Simulation summary

We ran DFT-r2SCAN on a (110)-oriented slab of LiCaCoH6 (ca. 9 Å thick, outermost hydrogen exchanged for fluorine) and found that its calculated Eg^dir is 2.431 eV. We ran DFT-PBEsol on the (11-20) facet of RbLiPdF6 (space group P312) (slab thickness = 7.9 Å) (remark: doubtful: the gap is so narrow that the bands may be crossed or inverted) and found that its calculated Eg^dir is 0.119 eV. We ran GW (G0W0 from r²SCAN) on a two-dimensional (2D) nanosheet of PtSe2Br2 (space group C2/m) (2 layers thick) and found that its calculated Eg^dir is 2.023 eV. We ran DFT-PBEsol on the (100) facet of ordered Hg0.4Zn0.6S0.8Se0.2 (space group I-4m2) (slab thickness = 3.9 Å) and found that its calculated Eg^dir is 1.720 eV. We ran DFT-HSE06 on the (010) facet of BeZnS2 (space group Pmn2_1) (slab thickness = 14.5 Å) and found that its calculated Eg^dir is 4.023 eV. We ran DFT-HSE06 on the (11-20) facet of B2PSb (space group R3m) (slab thickness = 8.6 Å) and found that its calculated Eg^dir is 1.029 eV. When a two-dimensional (2D) nanosheet of YAsS4 (space group P-1) (2 layers thick) is calculated with HSE06+D3, the calculated Eg^dir is 2.722 eV. We ran DFT-HSE06 on the (110) facet of Ba4TeI4 (space group C2/m) (slab thickness = 9.2 Å) and found that its calculated Eg^dir is 0.269 eV. When the (100) facet of LaCuS2 (space group Pnma) (slab thickness = 7.2 Å) is calculated with vdW-DF-C09, the calculated Eg^dir is 1.939 eV. When ordered Sn0.75Ge0.25SSe (space group Pm) is calculated with HSEsol, the calculated Eg^dir is 1.239 eV. We ran N12-SX on the (11-20) surface of Ti3Pt2NiGe3 (space group P3m1) (8.2 Å film) and found that its calculated Eg^dir is 0.413 eV. We ran DFT-HSE06 on the (11-20) facet of SnGeSiO6 (space group P312) (slab thickness = 7.2 Å) (remark: doubtful: the cells may differ in a second way, such as a distortion that only some of them made, so their differences needn't come from the stated change) and found that its calculated Eg^dir is 3.747 eV.